Simulation summary

[r²SCAN] SnBe2GeP4 (001) [I-4, No. 82] (remark: may be polar): surface energy γ = 1.15 J m⁻²
[r²SCAN] MoBe8Sn4Si3As16 [I-4] (remark: the magnetic order is undecided): largest atomic magnetic moment = 1.31 μ_B, magnetic polarization J = 0.04 T, E(lowest non-FM order) − E(FM) = -1 meV per magnetic atom
[r2SCAN+rVV10] Au3Mg2 [I4/mmm, No. 139]: formation energy = -0.51 eV/atom
[r²SCAN] beta-Ta2N (21-31): surface energy γ = 2.82 J m⁻²
[r²SCAN] Al2La4O9 [P21/c, No. 14]: self-trapped hole level depth = 1.73 eV, self-trapped hole (STH) binding energy = 0.703 eV
[r²SCAN] Sc3TlN2 (10-12) [P63/mmc, No. 194]: E_vac − EF = 3.14 eV
[r²SCAN] wolframite-type MoNiO4: modulus of rigidity (G) = 41 GPa, Young's modulus = 112 GPa
[r²SCAN] Hf5N4 [I4/m, No. 87], spin-unpolarized: bulk modulus K = 242 GPa
[r²SCAN] GaPt2 (100) [Pmma, No. 51]: surface energy γ = 1.53 J m⁻²
[HSE] monazite-type CrLaO4: calculated direct gap Eg^dir = 2.38 eV, calculated E_gap with SO coupling = 2.31 eV
[r2SCANh] La3In2Ga3O12 [Ia-3d]: formation energy = -2.73 eV/atom
[HSE] high-temperature tetragonal NbO5P: calculated bandgap = 4.99 eV